Computed values

When the (100) AuCu surface [#59] (4.2 Å film) is calculated with GGA-PBE, the work function Φ is 4.86 eV.